DFT results

At the HSE06 level, RbAgCdSe2 [I-4m2, #119] shows a computed least direct gap of 1.63 eV.